Q: What does BEEF-vdW give for the Al2AsSb(0 1 0) surface in R-3m, #166 (5.7 Å thick film) (remark: doubtful: it includes the strain energy of another functional's geometry)?
A: The surface energy σ is 0.8 J m-2.

Q: What does DFT (r2SCAN) give for the point defect Ge_Al in AgAuAl2O4 in P-6m2, #187 (1/8 substitution) (remark: doubtful: two programs disagree under PBEsol)?
A: The substitutional energy is 5.1 eV.

Q: What does DFT (r2SCAN) give for the point defect Sr_Cs (next to 1 Bi, 4 Cs, 3 Rb and 3 Sb) in Cs4Rb2SbBi in P-6m2, #187 (1/16 substitution)?
A: The calculated width of the largest electronic gap close to EF is 0.228 eV and the calculated energy gap between occupied and unoccupied states is 0.000 eV.

Task: estimate the DFT (r2SCAN) result for the point defect N_S (site 3 of 4) in LiMoS2 in P-1, #2 (1/24 substitution).
Answer: total magnetization of the cell 1 Bohr magnetons and highest spin moment of any atom 0.832 Bohr magnetons

Task: estimate the hybrid DFT (HSE06) result for SrSbAsO6 in P312, #149.
Answer: calculated minimum direct energy gap 5.296 eV

Q: What does DFT (PBEsol) give for Au substituting for Ni in Ca3PtPd2Ni6 in C2/m (1 in 18) (remark: doubtful: it relaxed to a cell whose proportions differ from the given one's by over 8%)?
A: The substitutional energy is -0.6 eV.

Task: estimate the DD-PBE0 result for the point defect Fe_Co in cobalt phosphosulfide in Pca2_1, #29 (1/8 substitution).
Answer: calculated width of the largest electronic gap close to EF 0.540 eV, calculated energy gap between occupied and unoccupied states 0.540 eV, total magnetization of the cell 1 Bohr magnetons and highest spin moment of any atom 1.118 Bohr magnetons
Experiment gives undoped CoPS (pyrite-type derivative, tetragonal) a band gap of 0.4 eV (298 K).

Q: What does DFT (r2SCAN) give for the point defect Cu_Mn in Ti2MnFePt2Ga2 in P-4m2, #115 (1/4 substitution) (remark: doubtful: the cells may be in different spin or electronic states, so their differences needn't come from the stated change)?
A: The DOS near EF (about ±0.4 eV) is 0.550 states/eV per atom, the spin polarization near the Fermi level is -15.59 % and the total magnetization of the cell is 13.13 Bohr magnetons.

Q: What does r2SCAN+rVV10 give for the AcScTeO6(11-20) surface in P312, #149 (10.7 Å thick film)?
A: The calculated minimum direct energy gap is 2.929 eV.

Q: What does r2SCAN+rVV10 give for a neutral O vacancy (next to 3 Cr and 1 Mn) in Mn2Cr3FeO8 in R-3m (28-atom cell, from the pure elements)?
A: The formation energy is 5.6 eV.

Q: What does DFT (r2SCAN) give for Hf substituting for Cu in chalcopyrite CuGaSe2 in I-42d (1 in 8)?
A: The substitutional energy is 1.8 eV.

Q: What does DFT (r2SCAN) give for Lu6In2S11O in P1, #1?
A: The effective mass of electrons is 0.99 m0.

Q: What does DFT (PBEsol) give for the point defect Ge_As (site 2 of 3) in Sr2MgCu3As4 in P-4m2, #115 (1/16 substitution)?
A: The DOS near EF (about ±0.4 eV) is 0.181 states/eV per atom.

Q: What does PET-OMat-S (machine-learned potential) give for RhPd8 in I4/mmm, #139?
A: The heat of formation is 0.0 eV atom⁻¹.

Q: What does hybrid DFT (HSE06) give for W2Ru2Cu3Ni in Fmmm?
A: The heat of formation is 0.3 eV atom⁻¹.

Task: estimate the optPBE-vdW result for the WC-type ruthenium monoboride(11-20) surface (9.9 Å thick film).
Answer: surface energy σ 3.1 J m-2

Task: estimate the DFT (r2SCAN) result for the (100) surface of SrPt2ZnGe in I-4m2 (4.3 Å film) (remark: doubtful).
Answer: work function φ 3.5 eV

Q: What does DFT (r2SCAN) give for the (001) surface of Li3Ba2TaN4 in C2/c (4.8 Å film)?
A: The surface energy σ is 0.8 J m-2.

Task: estimate the r2SCAN+rVV10 result for the point defect Al_Ge in Na2Ga2GeSe6 in Fdd2, #43 (1/4 substitution) (remark: doubtful: the moment doesn't fit the electron count, so bands are partly filled on this k-mesh).
Answer: total magnetization of the cell 0.722 Bohr magnetons and highest spin moment of any atom 0.104 Bohr magnetons

Task: estimate the rMS-RPBEl result for the Ga2Al2AsSb3(0 1 0) surface in Cm, #8 (6.4 Å thick film) (remark: doubtful: it includes the strain energy of another functional's geometry).
Answer: surface energy σ 0.5 J m-2

Task: estimate the DFT-LDA result for Bi substituting for Si (next to 3 Ge and 1 Sn) in Sn5Ge4Si3 in P3m1 (1 in 9).
Answer: calculated energy gap between occupied and unoccupied states 0.000 eV

Task: estimate the MACE-MPA-0+D3(BJ) (machine-learned potential) result for CrTe2I in C2/m, #12 (remark: doubtful: it relaxed to a cell whose proportions differ from the given one's by over 8%).
Answer: heat of formation -0.4 eV atom⁻¹

Task: estimate the r2SCAN+D3(BJ) result for Ga4Al4Te3SeS4 in P3m1, #156 (remark: doubtful).
Answer: harmonic mean of the directional hole effective masses 0.282 m0

Q: What does DFT-LDA give for the CeAgAs2(1 0 0) surface in P4/nmm, #129 (6.1 Å thick film)?
A: The work function φ is 4.2 eV.

Q: What does DFT (r2SCAN) give for the point defect V_Au^0 in Pt9AuCu2 in P4/mmm, #123 (48-atom supercell)?
A: The mean radial displacement of the defect's first coordination shell (positive outward) is -0.081 angstrom and the maximum host-atom displacement is 0.102 angstrom.

Q: What does DFT (r2SCAN) give for the SrHfP2(11-20) surface in R3m, #160 (7.6 Å thick film)?
A: The CBM depth below vacuum is 3.0 eV.

Task: estimate the DFT (r2SCAN) result for the point defect Bi_Cu in delafossite YCuO2 in R-3m, #166 (1/13 substitution) (remark: doubtful: two programs disagree under PBEsol).
Answer: highest spin moment of any atom 0.262 Bohr magnetons

Task: estimate the WC result for the point defect O_N in Ta4Al2CN in P-3m1, #164 (1/4 substitution).
Answer: DOS near EF (about ±0.4 eV) 0.356 states/eV per atom

Task: estimate the DFT (r2SCAN) result for Hf2Zr16Zn3N3 in P1 (middle pair).
Answer: unit cell dimension a 7.673 angstrom, unit cell dimension b 7.738 angstrom, c lattice constant 8.888 angstrom and minimum distance between the two hafnium atoms 3.419 angstrom

Q: What does DFT (r2SCAN) give for CsRbNa4Ag6P4 in P2/m, #10?
A: The mean atomic volume is 24 Å³/atom.

Task: estimate the DFT (r2SCAN) result for the point defect V_Pt^0 in PtPd2Cu9 in P4/mmm, #123 (48-atom supercell, referenced to the pure elements).
Answer: formation energy 2.0 eV

Task: estimate the MACE-MPA-0 (machine-learned potential) result for Zn substituting for In (site 1 of 5) in In7GaAs7Sb in Cm (1 in 14).
Answer: substitutional energy -0.1 eV